First-principles data

When LaAlSb2S6 (R3m) is calculated with r2SCAN+D3(BJ), the mean electron effective mass is 0.37 m_e.
When Fr2NaBiH2F4 (I4/mmm) is calculated with r2SCAN+D3(BJ), the mean electron effective mass is 0.67 m_e.
We ran r2SCAN+D3(BJ)-ATM on NaIrS2 (P-3m1) and found that its mean electron effective mass is 0.41 m_e.
We ran r2SCAN on In2BAl2Sb5 (Imm2) (remark: doubtful: the gap is so narrow that the bands may be inverted) and found that its mean electron effective mass is 0.06 m_e.
We ran rMS-RPBEl on Sc5GaN6 (P2/m) and found that its mean electron effective mass is 0.27 m_e.
When Ga2Al5InN8 (Pm) is calculated with PBEsol, the mean electron effective mass is 0.25 m_e.
We ran LDA on In2H2O2SeS (Pm) and found that its mean electron effective mass is 0.19 m_e.
We ran r2SCAN-L on BaCdBiH (P3m1) and found that its mean electron effective mass is 0.07 m_e.
When strontium chromate (I41/amd) is calculated with LDA, the mean electron effective mass is 1.44 m_e.
When LaThN2I (P21/m) is calculated with mTASK, the mean electron effective mass is 1.06 m_e.
We ran r2SCAN on LiNaAlGaS4 (I-4) and found that its mean electron effective mass is 0.39 m_e.
When Sr4PbS5 (I4/mmm) is calculated with PBEsol, the mean electron effective mass is 0.21 m_e.
When NaLi2Ag3C6 (R32) is calculated with LDA, the mean electron effective mass is 0.32 m_e.
When ScSbSe3 (P21/m) is calculated with LDA (remark: doubtful: it relaxed to a cell whose proportions differ from the given one's by over 8%), the mean electron effective mass is 0.58 m_e.
When CsLiCdSe2 (I-4m2) is calculated with PBEsol, the mean electron effective mass is 0.18 m_e.
We ran HSE06 on Na3YO3 (Pm-3m) and found that its mean electron effective mass is 0.43 m_e.